ordered PbS₀.₇₅Se₀.₂₅ (C2/m) / r²SCAN+rVV10 / theoretical Eg 0.65 eV